At the rev-vdW-DF2 level, a neutral S vacancy (site 1 of 5) in Mo4S5Se3 in P3m1 (36-atom cell) shows an average outward displacement of the defect's nearest neighbors of 0.001 Å and a maximum host-atom displacement of 0.091 Å.

At the GGA-PBEsol level, a neutral vacancy on the Ga sublattice (VGa) (site 1 of 2) in ordered Ga0.75Al0.25As in P-4m2 (biaxially strained by +1% in the (001) plane, cell of 32 atoms) shows an average outward displacement of the defect's nearest neighbors of -0.212 Å and a maximum host-atom displacement of 0.230 Å.

At the r²SCAN level, a neutral vacancy on the Zr sublattice (VZr) in Cs2ZrBr3I3 in R3m (supercell size: 36 atoms) shows an average outward displacement of the defect's nearest neighbors of -0.071 Å and a maximum host-atom displacement of 1.747 Å.

According to GGA-PBE, a neutral Mo antisite on the Te site (MoTe) (next to 3 Re) in MoRe3S4Te4 in R3m (supercell size: 24 atoms) has an average outward displacement of the defect's nearest neighbors of -0.035 Å and a maximum host-atom displacement of 0.068 Å.

According to GGA-PBEsol, a neutral vacancy on the O sublattice (VO) (site 2 of 2) in ordoñezite (ZnSb2O6) (supercell size: 36 atoms) has an average outward displacement of the defect's nearest neighbors of -0.007 Å and a maximum host-atom displacement of 0.103 Å.

At the r²SCAN level, a neutral Ge antisite on the Zr site (GeZr) (8-fold site) in Zr3GeO8 in I-42m (supercell size: 24 atoms) shows an average outward displacement of the defect's nearest neighbors of -0.056 Å and a maximum host-atom displacement of 0.160 Å.

According to GGA-PBE, a neutral Mg antisite on the Zn site (MgZn) in ordered Mg0.5Zn0.5O in C2/m (supercell size: 32 atoms) has an average outward displacement of the defect's nearest neighbors of -0.030 Å and a maximum host-atom displacement of 0.033 Å.

According to r²SCAN, a neutral P-on-Os antisite in marcasite-type OsP2 in Pnnm (24-atom cell) has an average outward displacement of the defect's nearest neighbors of 0.011 Å and a maximum host-atom displacement of 0.175 Å.

According to GGA-PBEsol, a neutral Hf-on-Zr antisite in Hf3Zr in Pmm2 (32-atom cell) has an average outward displacement of the defect's nearest neighbors of -0.009 Å and a maximum host-atom displacement of 0.011 Å.

At the GGA-PBEsol level, a neutral C-on-Si antisite in Ti3C2Si in P63/mmc (48-atom cell) shows an average outward displacement of the defect's nearest neighbors of -0.049 Å and a maximum host-atom displacement of 0.173 Å.

At the r²SCAN level, a neutral vacancy on the Hf sublattice (VHf) (site 2 of 4) in Hf8N5 in P-4m2 (supercell size: 26 atoms) shows an average outward displacement of the defect's nearest neighbors of 0.035 Å and a maximum host-atom displacement of 0.127 Å.

According to GGA-PBE, a neutral vacancy on the Te sublattice (VTe) in CdZnSeTe in R3m (supercell size: 28 atoms) has an average outward displacement of the defect's nearest neighbors of -0.102 Å and a maximum host-atom displacement of 1.442 Å.

According to r²SCAN, a neutral vacancy on the Ga sublattice (VGa) in ordered In0.5Ga0.5N in I-42d (supercell size: 32 atoms) has an average outward displacement of the defect's nearest neighbors of 0.248 Å and a maximum host-atom displacement of 0.248 Å.

At the GGA-PBE level, a neutral vacancy on the Cs sublattice (VCs) in CsAuBr3 perovskite in I4/mmm (supercell size: 30 atoms) shows an average outward displacement of the defect's nearest neighbors of 0.058 Å and a maximum host-atom displacement of 0.146 Å.

According to GGA-PBEsol, a neutral vacancy on the Hf sublattice (VHf) (site 2 of 2) in ordered Hf0.75Zr0.25O2 in P2/m (supercell size: 24 atoms) has an average outward displacement of the defect's nearest neighbors of 0.193 Å and a maximum host-atom displacement of 0.504 Å.

At the GGA-PBE level, a neutral Pt antisite on the Ca site (PtCa) in CaPt3O4 in Pm-3n (supercell size: 32 atoms) shows an average outward displacement of the defect's nearest neighbors of 0.069 Å and a maximum host-atom displacement of 0.408 Å.

According to PBE+D3(BJ), a neutral Se antisite on the W site (SeW) (site 3 of 4) in ordered WS0.75Se1.25 in P3m1 (supercell size: 36 atoms) has an average outward displacement of the defect's nearest neighbors of 0.134 Å and a maximum host-atom displacement of 0.185 Å.

At the GGA-PBE level, a neutral vacancy on the Au sublattice (VAu) (next to 10 Au and 2 Sn) in ζ′-Au5Sn (supercell size: 24 atoms) shows an average outward displacement of the defect's nearest neighbors of -0.058 Å and a maximum host-atom displacement of 0.116 Å.

According to GGA-PBE, a neutral vacancy on the O sublattice (VO) (site 3 of 3) in BaSrNb2O6 in P4/mmm (supercell size: 30 atoms) has an average outward displacement of the defect's nearest neighbors of 0.010 Å and a maximum host-atom displacement of 0.052 Å.

At the PBE+D3(BJ) level, a neutral Se antisite on the Sn site (SeSn) (next to 4 S and 2 Se) in ordered SnSe0.5S1.5 in P-3m1 (supercell size: 36 atoms) shows an average outward displacement of the defect's nearest neighbors of -0.039 Å and a maximum host-atom displacement of 0.050 Å.

At the GGA-PBEsol level, a neutral vacancy on the As sublattice (VAs) (next to 3 Al and 1 Ga) in ordered Ga0.2Al0.8As in I-4 (supercell size: 30 atoms) shows an average outward displacement of the defect's nearest neighbors of -0.301 Å and a maximum host-atom displacement of 0.439 Å.

According to GGA-PBEsol, a neutral vacancy on the Ge sublattice (VGe) (6-fold site) in ordered Ge1.5Si1.5N4 in R-3m (supercell size: 28 atoms) has an average outward displacement of the defect's nearest neighbors of 0.066 Å and a maximum host-atom displacement of 0.067 Å.

According to GGA-PBEsol, a neutral Ti vacancy in TiTaAl4 in Imma (24-atom cell) has an average outward displacement of the defect's nearest neighbors of -0.019 Å and a maximum host-atom displacement of 0.059 Å.

At the r²SCAN level, a neutral Ba vacancy in Ba2TiNbO6 in P4/mmm (30-atom cell) shows an average outward displacement of the defect's nearest neighbors of 0.051 Å and a maximum host-atom displacement of 0.171 Å.

At the GGA-PBE level, a neutral vacancy on the In sublattice (VIn) in chalcopyrite LiInTe2 (supercell size: 32 atoms) shows an average outward displacement of the defect's nearest neighbors of -0.129 Å and a maximum host-atom displacement of 0.145 Å.

At the GGA-PBE level, a neutral Pd vacancy in Co2PtPd in Cmmm (32-atom cell) shows an average outward displacement of the defect's nearest neighbors of -0.060 Å and a maximum host-atom displacement of 0.078 Å.

At the r²SCAN level, a neutral Th vacancy in ThCl4 in I41/amd (30-atom cell) (remark: doubtful: the cell, or its vacuum, may be too small for this result) shows an average outward displacement of the defect's nearest neighbors of 0.283 Å and a maximum host-atom displacement of 0.594 Å.

At the r²SCAN level, a neutral Al vacancy in BaAlGe in P-6m2 (24-atom cell) shows an average outward displacement of the defect's nearest neighbors of -0.075 Å and a maximum host-atom displacement of 0.155 Å.

According to GGA-PBE, a neutral vacancy on the C sublattice (VC) in TaC in I4/mmm (biaxially strained by -1.6% in the (001) plane, cell of 32 atoms) has an average outward displacement of the defect's nearest neighbors of 0.023 Å and a maximum host-atom displacement of 0.035 Å.

At the GGA-PBEsol level, a neutral vacancy on the Ga sublattice (VGa) in InGa2P3 in Cm (supercell size: 30 atoms) shows an average outward displacement of the defect's nearest neighbors of -0.219 Å and a maximum host-atom displacement of 0.286 Å.

According to GGA-PBEsol, a neutral vacancy on the Al sublattice (VAl) (site 2 of 3) in ordered In0.25Al0.75N in Cm (supercell size: 32 atoms) has an average outward displacement of the defect's nearest neighbors of 0.281 Å and a maximum host-atom displacement of 0.343 Å.

According to GGA-PBEsol, a neutral vacancy on the Al sublattice (VAl) (site 5 of 5) in ordered W0.5Mo0.5Al5 in P312 (supercell size: 36 atoms) has an average outward displacement of the defect's nearest neighbors of -0.050 Å and a maximum host-atom displacement of 0.133 Å.